DFT results

Task: estimate the PBEsol on rescaled r²SCAN geometries result for the N interstitial ($\mathrm{N_{i}}$) in hexagonal Ti$_{2}$AlC (P6$_{3}$/mmc, hexagonal) (under 1 bar of N2, if no compound forms) (remark: not checked against measurements; beyond the dilute limit, so only a formal value).
Answer: log10 of the solubility in N atoms per host atom (100 °C) 14.1, log10 of the solubility in N atoms per host atom (400 °C) 5.5 and log10 of the solubility in N atoms per host atom (800 °C) 1.7

Task: estimate the r²SCAN result for the N interstitial ($\mathrm{N_{i}}$) in trigonal Ni$_{2}$Al$_{3}$ (P$\bar{3}$m1, trigonal) (under 1 bar of N2, if no compound forms) (remark: not checked against measurements; the lowest interstitial has a host atom off its site, which may take a high barrier to reach; in the undisturbed crystal it would dissolve less, bind to vacancies more strongly and perhaps move faster).
Answer: log10 of the solubility in N atoms per host atom (100 °C) -12.9, log10 of the solubility in N atoms per host atom (400 °C) -8.8 and log10 of the solubility in N atoms per host atom (800 °C) -6.8

Task: estimate the PBEsol on rescaled r²SCAN geometries result for the N interstitial ($\mathrm{N_{i}}$) in hexagonal Os (osmium) (P6$_{3}$/mmc, hexagonal) (under 1 bar of N2, if no compound forms) (remark: the same calculation in r2SCAN missed its lab check on heats of solution).
Answer: log10 of the solubility in N atoms per host atom (100 °C) -46.4, log10 of the solubility in N atoms per host atom (400 °C) -27.8 and log10 of the solubility in N atoms per host atom (800 °C) -19.1

Task: estimate the r²SCAN+rVV10 on rescaled r²SCAN geometries result for the N interstitial ($\mathrm{N_{i}}$) in hexagonal TiB$_{2}$ (titanium diboride) (P6/mmm, hexagonal) (under 1 bar each of NH3 and H2, if no compound forms) (remark: not checked against measurements).
Answer: log10 of the solubility in N atoms per host atom (100 °C) -69.9, log10 of the solubility in N atoms per host atom (400 °C) -38.0 and log10 of the solubility in N atoms per host atom (800 °C) -23.0

Q: What does r²SCAN give for interstitial N in RuTi (Pm-3m) (under 1 bar of N2, if no compound forms) (remark: not checked against measurements)?
A: The log10 of the solubility in N atoms per host atom (400 °C) is -2.7 and the log10 of the solubility in N atoms per host atom (800 °C) is -3.2.

Q: What does RPBE on rescaled r²SCAN geometries give for the N interstitial ($\mathrm{N_{i}}$) in hexagonal Ti$_{5}$Si$_{3}$ (pentatitanium trisilicide) (P6$_{3}$/mcm, hexagonal) (under 1 bar each of NH3 and H2, if no compound forms) (remark: not checked against measurements; beyond the dilute limit, so only a formal value)?
A: The log10 of the solubility in N atoms per host atom (100 °C) is 35.9, the log10 of the solubility in N atoms per host atom (400 °C) is 20.1 and the log10 of the solubility in N atoms per host atom (800 °C) is 13.0.

Q: What does r²SCAN+rVV10 on rescaled r²SCAN geometries give for the N interstitial ($\mathrm{N_{i}}$) in cubic Ni$_{3}$Al (trinickel aluminide) (Pm$\bar{3}$m, cubic) (under 1 bar each of NH3 and H2, if no compound forms) (remark: not checked against measurements; run without spin, though r2SCAN would give the crystal moments)?
A: The log10 of the solubility in N atoms per host atom (100 °C) is -3.6.